Calculated properties

cubic perovskite BaTiO3 was studied in r²SCAN, averaged at 300 K, where its mean hole effective mass mh* equals 1.96 mₑ.

cesium yttrium cadmium selenide (CsYCdSe3) (Cmcm, no. 63) was studied in r²SCAN+rVV10, averaged at 300 K, where its mean hole effective mass mh* equals 0.82 mₑ.

Within r²SCAN+rVV10, averaged at 300 K, LaI5 (P21212) is found to have a mean hole effective mass mh* of 0.89 mₑ.

Within r²SCAN, averaged at 300 K, NaGeSbO5 (C2/c, no. 15) is found to have a mean hole effective mass mh* of 3.20 mₑ.

Within r²SCAN+rVV10, averaged at 300 K, Ba2Pb intermetallic (Pnma, no. 62) is found to have a mean hole effective mass mh* of 0.46 mₑ.

Within r²SCAN+rVV10, averaged at 300 K, AgInTeS (I212121) is found to have a mean hole effective mass mh* of 0.98 mₑ.

Within r²SCAN, averaged at 300 K, MgCN2 (R-3m, no. 166) is found to have a mean hole effective mass mh* of 1.58 mₑ.

Within a calculation of effective masses (r²SCAN on HSE06+D3's structure, without spin-orbit coupling), I-Cu2WS4 is found to have a mean hole effective mass mh* of 1.22 mₑ, a conduction-band density of states effective mass of 1.89 mₑ, an effective electron mass mn* in the direction of lowest mass of 0.84 mₑ, a m*e along the heaviest axis of 8.50 mₑ, an interband spacing to the next-higher band at the electron band edge of 0.14 eV and a m*_DOS,h of 1.89 mₑ.